Simulation summary

V(110)/K2NiF4-type Sr₂TiO₄(001) by r²SCAN+rVV10 => spacing 2.25 Å